First-principles data

orthorhombic GaIn3N2As2 in Amm2, no. 38 by PBEsol -> electronic DOS in a window of about ±0.4 eV centered on the Fermi energy 0.180 states/eV per atom
tetragonal Mo2WNb in P4/mmm, no. 123, neutral niobium vacancy (V_Nb), 32-atom host supercell by HSE06 -> electronic DOS in a window of about ±0.4 eV centered on the Fermi energy 0.514 states/eV per atom
Cu3Ni, slab cut parallel to the (001) plane, t_film ≈ 13 Å, surface ∥ parent {10-10}_hex, In replacing the outermost Cu by HSEsol -> electronic DOS in a window of about ±0.2 eV centered on the Fermi energy 0.282 states/eV per atom
α-sodium dichromate, chlorine substitutional on oxygen (Cl_O) (site 1 of 7), 1/28 substitution by r²SCAN+rVV10 -> net magnetic moment of the simulation cell (spin only) 1 μ_B, largest atomic spin magnetic moment 0.762 μ_B
orthorhombic PbSnZn4Te8 in Amm2, no. 38 by r2SCAN -> electronic DOS in a window of about ±0.4 eV centered on the Fermi energy 0.184 states/eV per atom, ΔH_mix relative to Zn2PbTe4 (I-42m) and Zn2SnTe4 (I-42m) 0.997 meV/atom
rhombohedral BiSc2Se(10-10) surface in R-3m, no. 166, 5.7 Å thick film by r2SCAN -> surface energy per unit area 1.00 J m-2
orthorhombic RuTa2 in Cmcm, no. 63, neutral tantalum vacancy (V_Ta) (next to 6 Ru and 8 Ta), 36-atom host supercell by r2SCAN -> electronic DOS in a window of about ±0.4 eV centered on the Fermi energy 0.590 states/eV per atom
Nb4WMo5 in P4/mmm by r²SCAN+SOC -> electronic DOS in a window of about ±0.4 eV centered on the Fermi energy 0.578 states/eV per atom
monoclinic InScN2 in C2/c, no. 15 by HSEsol -> calculated largest spacing between adjacent energy levels near the Fermi level 2.744 eV, calculated HOMO-LUMO gap 2.744 eV
Y2CrMnO6 in P21/c, (010) surface, 11.3 Å film by r2SCAN (remark: not the ground state) -> magnetic moment per atom 0.70 Bohr magnetons per atom
orthorhombic NbZr3HfN5 in Imm2, no. 44 by LDA (remark: doubtful: it includes the strain energy of another functional's geometry) -> E_f -2.02 eV atom⁻¹
rhombohedral CuCo(10-11) surface in R-3m, no. 166, 8.5 Å thick film by EAM (force field) -> surface energy per unit area 1.88 J m-2
orthorhombic Cu4AuLa2Si3 in C222, no. 21 by vdW-DF3-opt2 -> electronic DOS in a window of about ±0.4 eV centered on the Fermi energy 0.430 states/eV per atom
trigonal Ni3Sr2(10-10) surface in P-3m1, no. 164, 7.0 Å thick film by r2SCAN -> WF 2.83 eV
Co4Hf2Si3Ge in Amm2 by RPA@r²SCAN -> ΔH_mix relative to Co2HfSi2 (I4/mmm) and Co2HfGe2 (I4/mmm) 2.458 meV/atom
rhombohedral Nb3C2(0001) surface in R-3c, no. 167, 12.5 Å thick film by r2SCAN -> WF 4.69 eV
Hf5TaW2C8 in P2/m by MACE-MPA-0 (machine-learned potential) -> arithmetic mean of the Voigt and Reuss shear moduli 209.1 GPa, Young's modulus (Voigt–Reuss–Hill average) 518.4 GPa, largest normal-mode wavenumber at the simulation cell's Brillouin-zone center 699.9 cm^-1, ΔH_mix relative to Ta3WC4 (R-3m) and Hf3WC4 (R-3m) -25.38 meV/atom, Poisson's ratio ν_H in the Hill approximation 0.239, polycrystalline longitudinal sound velocity 6.693 km s⁻¹
monoclinic MoTi4HfN6(110) surface in C2/m, no. 12, 8.6 Å thick film by HSE06 -> WF 2.91 eV
monoclinic Hg2Ag2Pd3 in C2/c, no. 15 by PBEsol -> cell volume per atom 16.6 Å³ per atom
Ni3Ge2 in R-3m by PBEsol -> bulk modulus B 165 GPa
tetragonal Ni4YAs2(001) surface in P4_2/mnm, no. 136, 9.3 Å thick film by SOGGA -> electronic DOS in a window of about ±0.2 eV centered on the Fermi energy 0.866 states/eV per atom
Lu5Ga3O in Fmmm by PBEsol -> electronic DOS in a window of about ±0.4 eV centered on the Fermi energy 0.530 states/eV per atom
cubic GaMn2V(110) surface in Fm-3m, no. 225, 6.1 Å thick film by PBEsol (remark: doubtful) -> WF 4.90 eV
rhombohedral Bi2Se3 (bismuth selenide) in R-3c, no. 167, neutral oxygen in an interstitial position (O_i), 30-atom host supercell by MS0 -> calculated largest spacing between adjacent energy levels near the Fermi level 0.707 eV, calculated HOMO-LUMO gap 0.707 eV [lab value: undoped Bi2Se3 (tetradymite, R-3m): band gap 0.27 eV (298 K)]